amorphous In-Ga oxide (In:Ga = 1:5), Ga atom (with a share of the trapped electrons; neighbours O at 1.89, 1.94 and 1.96 Å; nearest metal Ga at 2.55 Å; 1.41 Å from the defect) at an O vacancy (charge 0; the missing O was bonded to 3 Ga; nearest metals Ga at 1.4 Å, Ga at 1.7 Å, Ga at 2.8 Å, Ga at 3.1 Å and Ga at 3.3 Å) | LAK on r2SCAN geometries (remark: such values missed their lab check; a learned potential made the glass; includes a lasting rearrangement of the glass; the sign means little, as η is near 1) | gallium-71 quadrupolar coupling C_Q 20.1 MHz | η (EFG) 0.96
amorphous InGaZnO_x (In/Ga/Zn molar ratio 1/4/1), Ga atom (bonded to 5 O at 1.84 to 2.18 Å), sample 3, generated by quenching, no defect introduced | r²SCAN (remark: such values missed their lab check; a learned potential made the glass) | gallium-71 quadrupolar coupling C_Q 16.5 MHz | η (EFG) 0.55
amorphous Ga-Zn-O with Ga:Zn = 5:1, Ga atom (bonded to 5 O at 1.87 to 2.23 Å), sample 8, generated by quenching, no defect introduced | HSE06 on r2SCAN geometries (remark: such values missed their lab check; a learned potential made the glass) | gallium-71 quadrupolar coupling C_Q -14.7 MHz
amorphous In-Ga-O with In:Ga = 1:2, Ga atom (bonded to 4 O; 3.22 Å from the defect) at an O vacancy holding one H (charge +1; as H on metal; the missing O was bonded to 1 In and 2 Ga; nearest metals Ga at 1.7 Å, In at 2.0 Å, Ga at 2.6 Å, Ga at 3.3 Å and In at 3.4 Å) | HSE06 on r2SCAN geometries (remark: such values missed their lab check; a learned potential made the glass) | gallium-71 quadrupolar coupling C_Q 11.6 MHz
amorphous Ga-Zn-O with Ga:Zn = 1:1, Ga atom (bonded to 4 O; 3.25 Å from the defect) at an O vacancy (charge 0; the missing O was bonded to 1 Ga and 3 Zn; nearest metals Zn at 1.6 Å, Ga at 1.6 Å, Zn at 1.8 Å, Ga at 3.0 Å and Zn at 3.0 Å) | LAK on r2SCAN geometries (remark: such values missed their lab check; a learned potential made the glass) | gallium-71 quadrupolar coupling C_Q 11.1 MHz
amorphous Ga2O3 (a-Ga2O3), Ga atom (bonded to 5 O; 3.04 Å from the defect) at an O vacancy (charge +2; the missing O was bonded to 3 Ga; nearest metals Ga at 2.4 Å, Ga at 2.7 Å, Ga at 2.8 Å, Ga at 3.0 Å and Ga at 3.0 Å) | HSE06 on r2SCAN geometries (remark: such values missed their lab check; a learned potential made the glass) | gallium-71 quadrupolar coupling C_Q -18.3 MHz
amorphous Ga-Zn-O with Ga:Zn = 2:1, Ga atom (bonded to 4 O; 3.79 Å from the defect) at an O vacancy holding one H (charge +1; as H on metal; the missing O was bonded to 3 Ga; nearest metals Ga at 1.6 Å, Ga at 2.7 Å, Ga at 3.2 Å, Ga at 3.4 Å and Zn at 3.4 Å) | r²SCAN (remark: such values missed their lab check; a learned potential made the glass; the sign means little, as η is near 1) | gallium-71 quadrupolar coupling C_Q 13.0 MHz | η (EFG) 0.93
amorphous InGaZnO_x (In/Ga/Zn molar ratio 2/3/1), Ga atom (bonded to 4 O; 3.58 Å from the defect) at interstitial H (charge -1; as a hydroxyl; nearest metals Ga at 2.4 Å, Ga at 2.8 Å, Zn at 2.8 Å, In at 2.9 Å and In at 3.1 Å) | LAK on r2SCAN geometries (remark: such values missed their lab check; a learned potential made the glass; it may ionize in a larger cell; metals trap two of the electrons, and in HSE06 such forms are almost never as stable as charge +1; includes a lasting rearrangement of the glass) | gallium-71 quadrupolar coupling C_Q -12.9 MHz